When the band of the antisymmetric Si-H stretch of SiH3 bonded to Ge (2 modes per cell) at the reacting site after the step SiH4(g) → SiH3* + H* (at the two atoms of one dimer (bare Ge and bare Ge)) on otherwise Cl-covered Ge(001)-2×1 (2.6 nm² cell) is calculated with rev-vdW-DF2 (remark: the product may have lower forms), the mean length of the stretching bonds is 1.489 Å.
When C_S in freestanding 1L MoS2 (2H phase, biaxial strain ε = +4%) is calculated with rev-vdW-DF2 (remark: a lower bound, as the guest's own compounds aren't counted; not checked against measurements), the formation energy when neutral (Mo-rich, with C from graphite) is 2.44 eV and the formation energy when neutral (S-rich, with C from graphite) is 3.71 eV.
When the band of the skeletal bend at CH bonded to two C and Hf (the lower in wavenumber of 2 such; 2 modes per cell) at the reacting site before the step O-Hf(C5H5)(NMe2)(OH)* + H2O → O-Hf(C5H5)(OH)2* + HNMe2 (earlier: HfCp(NMe2)3 binds at O-H and loses NMe2 as HNMe2, then H2O replaces the grafted group's NMe2 with OH, releasing HNMe2) on α-cristobalite SiO2(101) with a single-silanol density of 4.9 nm⁻² (slab model with a cell area of 1.6 nm²) is calculated with r2SCAN+rVV10, the share of the named motion in the band is 78 %.
We ran DFT-r2SCAN on In at the coincidence interface of Ru(0001) with bcc Ta(110) (one solute atom per 0.76 nm², with Ta strained 0.2% and -1.8% to fit a 6:5 surface-cell match at 19.5° rotation) (remark: not checked against measurements; an idealized interface, with no sites tried inside the Ta) and found that its segregation energy from a substitutional site in bulk Ru (negative if bound) (most stable site) is -0.44 eV.
We ran r2SCAN-D4//ωB97X-D3(BJ) on the reactant complex of the gas-phase protolysis RhF5I + HI → RhF4I2 + HF (doublet) (remark: not checked against measurements; spin-contaminated; a ground state's spin is unsure) and found that its enthalpy at 298 K relative to the separated reactants is -46.8 kJ/mol.
When CCHCHCHCHC(ads) → CCHCHCHCC(ads) + H(ads) on Ir(111) at a N precoverage of 3.9 nm⁻² (periodic surface cell of 1.03 square nanometres) is calculated with harmonic transition-state theory on rev-vdW-DF2 (remark: this method missed its lab check on clean surfaces' barriers; the layer rearranges into a higher form than its reference, and a lower one may exist), the log10 of the forward rate constant in s⁻¹ (200 °C) is -1.7, the log10 of the forward rate constant in s⁻¹ (300 °C) is 1.1 and the log10 of the forward rate constant in s⁻¹ (400 °C) is 3.0.
We ran RPBE on rescaled rev-vdW-DF2 geometries on Sc in place of one Si atom 1.9 Å below the Si-terminated TaSi2(10-12) surface (remark: the same calculation in rev-vdW-DF2 missed its lab check on pure metals) and found that its substitution energy (Sc taken from solid Sc, Si returned to solid Si) is 1.77 eV and its segregation energy (from the like site 4.2 Å deep, negative if this site is favored) is 0.36 eV.
When Co(CO)3(NO) on Co/Si-terminated CoSi(100) in the presence of preadsorbed chlorine (6.8 × 10¹⁴ atoms/cm²) (periodic surface cell of 1.17 square nanometres) is calculated with optB88-vdW//rev-vdW-DF2 (remark: a rough estimate, and no saddle; the path's top lies elsewhere), the energy to press the molecule through the layer, relative to the gas is 0.73 eV.
When a Cl atom (bonded to Si; one of 2 alike) of intact adsorbed SiCl2 on Ru(0001), with a full layer of H in fcc hollows (coverage 0.99 per nm²) is calculated with PBEsol ΔSCF on r2SCAN+rVV10 geometries (remark: not checked against measurements; a bond of the surface opens), the core-level Cl 2p3/2 binding-energy shift (relative to Cl bonded to Si in gaseous SiCl2, after adding the adsorbate-free surface's work function) is -2.25 eV.
We ran RPBE//r2SCAN+rVV10 on a neutral B atom on In's site in clean (2×2)-reconstructed InN(0001) with indium adatoms (1.30 nm² simulation cell) (remark: r2SCAN+rVV10 missed its lab check; includes a rearrangement of the surface) and found that its segregation energy from the fifth atomic layer to an adatom's place (negative if favourable) is 0.71 eV and its segregation energy from the fifth atomic layer to the top atomic layer (a site that bears an adatom) (negative if favourable) is -1.73 eV.
We ran rev-vdW-DF2 on CH3CH2OH coadsorbed with acac on Mo(110) (acac preadsorbed at 2.3 nm⁻²) (1.75 nm² cell, acac: acetylacetonate) (remark: this method missed its lab check on clean surfaces; the layer has a lower arrangement that the search missed; the clean surface's cell may differ in width) and found that its change in adsorption energy from the clean surface (positive if weaker) is 0.00 eV.
We ran PBEsol at r2SCAN's lattice on S on C's site next to a vacancy of C in 4H-SiC in P63mc (4H polytype, charge +2, Cs symmetry) and found that its mean distance from S to 3 Si neighbours (for the defect's S) is 2.188 Å.
When an O atom (bonded to 2 In and 1 Ga at 2.04 to 2.16 Å) in amorphous In-Ga-Zn oxide (In:Ga:Zn = 1:2:1) (defect-free, quenched sample 8) is calculated with HSE06 on r2SCAN geometries (remark: such values missed their lab check; a learned potential made the glass), the quadrupole coupling C_Q of ¹⁷O is 6.43 MHz.
When a normal As-As bond with an extra O atom near the Al2O3/In0.5Ga0.5As(001) interface with As termination (1.2 Å inside the In0.5Ga0.5As from interface 1, where its top As-terminated (001) surface meets Al2O3) is calculated with HISS (remark: one site in one model; the passivant doesn't stay bonded at the defect; the defect moves or rebonds away from this site; not checked against measurements), the passivation reaction energy (negative if exothermic) exchanging atoms with O2 molecules (Fermi level at mid-gap of In0.5Ga0.5As) is -2.60 eV and the passivation reaction energy (negative if exothermic) from H2O, releasing H2 (Fermi level at mid-gap of In0.5Ga0.5As) is 0.16 eV.
We ran DFT-r2SCAN on a Zn atom (bonded to 4 O; 2.87 Å from the defect) at interstitial H (charge +1; as a hydroxyl; nearest metals Ga at 2.4 Å, Ga at 2.4 Å, Ga at 2.8 Å, Zn at 2.9 Å and Ga at 3.0 Å) in amorphous In-Ga-Zn-O (In:Ga:Zn = 1:4:1) (remark: not checked against measurements; a learned potential made the glass; without the cell's charged background, about 0.2 eV higher per unit of positive charge; with the core hole its sign may differ) and found that its initial-state Zn 1s binding-energy shift (relative to its element's mean in the defect-free film) is 0.12 eV and its initial-state Zn 1s binding-energy shift (relative to the same atom without the defect) is 0.04 eV.
When niobium trialuminide in I4/mmm (D0₂₂, uniaxial tension along [100], other stresses relaxed) is calculated with RPBE, the true tensile stress (at 1% tensile strain) is 1.99 GPa, the true tensile stress (at 2.5% tensile strain) is 4.90 GPa, the true tensile stress (at 5% tensile strain) is 9.48 GPa, the true tensile stress (at 7.5% tensile strain) is 13.6 GPa, the true tensile stress (at 10% tensile strain) is 17.1 GPa and the true tensile stress (at 12.5% tensile strain) is 19.7 GPa.
We ran DFT-r2SCAN on cleavage through a sheet of S on Si sites in the (001) plane of moly disilicide in I4/mmm (C11b structure, 2.44 S per nm² or 1 per 4 primitive cells of the plane, charge-neutral cell, cleaved between atomic planes 1.33 Å apart, Si-terminated on both sides, S at the relaxed surface after cleavage) and found that its Bader charge of S is -0.76 e, its shortest S-Mo distance is 2.553 Å and its height of S above the outermost host atom is 0.02 Å.
When an O atom (bonded to 3 Ga; 3.97 Å from the defect) at an O vacancy holding two H (charge +2; as one H on metal and a hydroxyl; the missing O was bonded to 3 Ga; nearest metals Ga at 1.9 Å, Ga at 1.9 Å, Ga at 3.1 Å, Ga at 3.8 Å and Ga at 3.9 Å) in amorphous In-Ga oxide (In:Ga = 1:5) is calculated with LAK on r2SCAN geometries (remark: such values missed their lab check; a learned potential made the glass), the quadrupole coupling C_Q of ¹⁷O is 6.53 MHz.
We ran HSE06 on r2SCAN geometries on Zn-doped AlSb (F-43m, 6.25% of Al sites substituted, 1.1×10²¹ cm⁻³) (ordered neutral dopants, r2SCAN+rVV10 lattice parameters of the pristine host, spin-orbit coupling neglected) (remark: not checked against measurements) and found that its number of free holes per dopant is 1 and its calculated band gap of the undoped host is 1.738 eV.
When an In atom (neighbours O at 2.03, 2.10, 2.30 and 2.44 Å; nearest metal In at 2.99 Å; 1.72 Å from the defect) with the most spin in its sphere at an O vacancy with one H 2.1 Å away (charge 0; as H on metal; the missing O was bonded to 2 In, 1 Ga and 1 Zn; the metals nearest to the vacant site are In at 1.7 Å, In at 1.8 Å, Ga at 2.5 Å, Zn at 2.6 Å and Zn at 3.2 Å) in amorphous In-Ga-Zn-O (In:Ga:Zn = 2:1:3) is calculated with HSE06 on r2SCAN geometries (remark: not checked against measurements; a learned potential made the glass; this method's Ga and In couplings were 30 to 70% too small in two measured radicals; the isotropic part lacks core polarization; this form is never the stable one in HSE06), the isotropic ¹¹⁵In hyperfine coupling is 2279 MHz, the principal ¹¹⁵In hyperfine value (smallest in size) is 2177 MHz, the principal ¹¹⁵In hyperfine value (middle in size) is 2182 MHz and the principal ¹¹⁵In hyperfine value (largest in size) is 2476 MHz.
We ran DFT-r2SCAN on an In atom (bonded to 6 O; 3.91 Å from the defect) at interstitial H (charge +1; as a hydroxyl; nearest metals Zn at 2.2 Å, In at 2.6 Å, In at 2.7 Å, In at 2.7 Å and In at 2.9 Å) in a-InZnO (In:Zn = 1:1) (remark: not checked against measurements; a learned potential made the glass; without the cell's charged background, about 0.2 eV higher per unit of positive charge; with the core hole its sign may differ) and found that its initial-state In 1s binding-energy shift (relative to its element's mean in the defect-free film) is 0.18 eV and its initial-state In 1s binding-energy shift (relative to the same atom without the defect) is 0.08 eV.
We ran harmonic transition-state theory on optB88-vdW//rev-vdW-DF2 on the reaction SiH2Cl2* → SiH2Cl* + Cl* on Si-terminated PtSi(011) (axes b < a < c) precovered with 6.3 Cl per nm² (1.58 nm² cell) (remark: the same calculation in rev-vdW-DF2 missed its lab check on clean surfaces' barriers; the surface itself rearranges; the barrier may be too high, as the path starts above the reactants' lowest state; the layer rearranges into a higher form than its reference, and a lower one may exist) and found that its log10 of the forward rate constant in s⁻¹ (200 °C) is -12.6, its log10 of the forward rate constant in s⁻¹ (300 °C) is -8.4 and its log10 of the forward rate constant in s⁻¹ (400 °C) is -5.4.
When MgZnO2 (space group 26, Pmc2₁) with an H concentration of 6.6×10²⁰ cm⁻³ on O sites (1.56% of them) (ordered alloy, periodic array of neutral dopants, site beside 2 Mg and 2 Zn, at the undoped r2SCAN lattice, site symmetry m, no spin-orbit coupling) is calculated with LAK on r2SCAN geometries (remark: the same calculation in HSE06 missed its lab check; another form is close in energy, and other methods may prefer it), the optical effective mass along a (undoped host with as many electrons in rigid bands) is 0.432 m_e, the optical effective mass along b (undoped host with as many electrons in rigid bands) is 0.449 m_e and the optical effective mass along c (undoped host with as many electrons in rigid bands) is 0.442 m_e.
We ran r2SCAN ΔSCF on HSE06 geometries on a Si atom (bonded to 2 O at 1.64 Å, 1 N at 1.68 Å and 1 Si at 2.29 Å; bonded to the added N; 0.6 Å into the Si from the interface) at a regular Si-Si bond with added NH (charge 0; 1.2 Å into the Si from the interface) in a stack of SiO2/Si(001) stack (structure 3) (remark: atoms' shifts narrowly missed their lab check; one small model of the interface; the frozen core made Si's shifts 12% too large in test molecules) and found that its core-level Si 2p binding-energy shift (relative to the same atom without the defect) is 0.35 eV.
We ran r2SCAN+rVV10 on the etch step HCl(g) → Cl (on 1 Al) + H (on 1 OH) (HCl splitting its H-Cl bond, starting over Al and O) on alpha-Al2O3(1-102) bearing 4.1 terminal OH/nm² and 4.1 bridging OH/nm² (lateral cell size: 1.22 nm²) (remark: charges from the smooth valence density) and found that its total Bader charge of the atoms that came from the gas (with the products adsorbed) is -0.12 e.
When B at an interstitial site in ZB indium monoarsenide (defect charge of +1) is calculated with HSE06 (partly with r2SCAN force constants) + T-matrix (remark: not checked against measurements; the defect's scattering is probably a little low; a charged defect's resonance can depend on the cell's size; from a small supercell, whose images affect the defect strongly), the lowest resonant phonon-scattering frequency (sharp or broad, from the scattering phase shifts) is 1.3 THz.
When a Hf atom (bonded to 6 O at 1.96 to 2.61 Å; 2.8 Å from the defect's centre; 2.8 Å into the monoclinic HfO2(010) from the electrode's outer plane) at an O vacancy (3.9 Å into the monoclinic HfO2(010) from the electrode's outer plane) in a stack of (010)-oriented monoclinic HfO2 between (110)-oriented tungsten electrodes with an additional 5.6 oxygen atoms per square nanometre is calculated with r2SCAN ΔSCF (remark: atoms' shifts narrowly missed their lab check; one small model of the interface; includes a wider rearrangement of the stack; without the defect, a final state screened by an electron from the metal, up to 1 eV under the poorly screened one; a final state screened by an electron from the metal, up to 1 eV under the poorly screened one; the frozen core made Hf's shifts 21% too large in test molecules), the core-level Hf 4f binding-energy shift (relative to the same atom without the defect) is -1.07 eV.
We ran r2SCAN+rVV10 on a Sb adatom on bare GaN(10-10) (remark: this method missed its lab check on barriers; the search for paths was incomplete; a saddle lies slightly off the traced path; assumes that the spin changes freely along the path) and found that its hopping diffusion barrier in the easiest direction is 0.912 eV and its hopping diffusion barrier in the second easiest direction is 1.618 eV.
When an O atom (bonded to 1 In and 2 Ga at 1.86 to 2.11 Å) in a-InGaO (In:Ga = 1:1) (defect-free, melt-quenched sample 6) is calculated with DFT-r2SCAN (remark: such values missed their lab check; a learned potential made the glass), the quadrupole coupling C_Q of ¹⁷O is 2.61 MHz and the field-gradient asymmetry η is 0.22.
We ran DFT-r2SCAN on missing O atom with H added, near the boundary of amorphous Al2O3 on amorphous SiO2 (1.2 angstroms inside the Al2O3 (amorphous) from interface 2) (remark: one site in one model; a lower structure may be missing; the passivant doesn't stay bonded at the defect; includes a wider rearrangement of the stack; an unsure charge correction; not checked against measurements) and found that its binding energy (positive if bound) relative to a free H atom (Fermi level at the VBM of amorphous Al2O3) is 3.63 eV.
When V_Si on Si-terminated C11b WSi2(101) (ideal surface with the energetically preferred termination) is calculated with DFT-PBEsol (remark: the same calculation in r2SCAN missed its lab check on pure metals' adatoms; this ideal face wouldn't be stable in equilibrium), the migration barrier (along [010]) is 1.16 eV and the migration barrier (across [010]) is 1.54 eV.
When a free-standing 1.19 nm thick (001) film of dimolybdenum nitride in I41/amd (18 atomic planes thick, at 300 K, I ∥ the better-conducting in-plane <100> axis) is calculated with PBEsol + non-self-consistent spin-orbit coupling on rescaled r2SCAN geometries (remark: not checked against measurements), the ballistic conductance per width is 10.4 G₀/nm, the ballistic conductance per cross-sectional area is 0.681 ×10¹⁵ S/m², the ratio to the bulk's ballistic conductance per area is 0.723 and the ratio to the bulk's conductivity (at the same constant relaxation time) is 0.743.